DFT results

* PbCdSnTe4 [No. 160], -4.5% axial strain in the [0001] direction: r2SCAN meta-GGA density of states N(E) averaged over approximately E_F ± 0.2 eV 0.506 states/eV per atom
* KNaO [No. 216]: DFT (PBE) lattice parameter along the a axis 6.104 Å, density ρ 2.281 g/cm^3, mean distance to the closest neighbouring atom 2.643 Å